First-principles data

| Crystal | System | Method | Remark | Initial-state oxygen 1s core-electron binding energy minus its mean value in the film without defects [eV] | O 1s binding energy shift without final-state effects, relative to the same atom in the absence of the defect [eV] |
|---|---|---|---|---|---|
| amorphous In-Ga-Zn oxide (In:Ga:Zn = 5:1:3) | O atom (bonded to 2 In and 2 Zn; 3.65 Å from the defect) at an O vacancy holding one H (charge +1; as H on metal; the missing O was bonded to 2 In and 2 Zn; nearest metals Zn at 1.8 Å, In at 2.2 Å, In at 2.2 Å, Zn at 2.9 Å and Zn at 3.5 Å) | r2SCAN meta-GGA | not checked against measurements; a learned potential made the glass; without the cell's charged background, about 0.2 eV higher per unit of positive charge; with the core hole its sign may differ | -0.05 | 0.04 |